Calculated properties

bare Si(100), with buckled dimers (p(2×2)) versus amorphous Si3N4 with 4.3 NH2 and 4.3 NH per nm², initial uptake of B2H6 with no inhibitor, precursor at 10 Pa
functional: transition-state theory on rev-vdW-DF2//r2SCAN+rVV10 (no better than guessing on published processes)
remark: this method missed its lab check on sticking probabilities; first steps on ideal surfaces, not a film's selectivity; one patch of a glass that a learned potential made; the limits are for a further step that takes 1 s or no time; the slab has a lower form; this approach missed its lab check on selectivity; uptake on bare Si may be too low
lower bound for the base-10 logarithm of the ratio of uptake rates on clean, unterminated Si versus Si3N4 at 400 °C: -2.9
lower bound for the base-10 logarithm of the ratio of uptake rates on clean, unterminated Si versus Si3N4 at 500 °C: -4.2
lower bound for the base-10 logarithm of the ratio of uptake rates on clean, unterminated Si versus Si3N4 at 600 °C: -5.2
upper limit at 400 °C of log10(uptake rate on bare Si / uptake rate on Si3N4): 8.7
upper limit at 500 °C of log10(uptake rate on bare Si / uptake rate on Si3N4): 9.3
upper limit at 600 °C of log10(uptake rate on bare Si / uptake rate on Si3N4): 9.7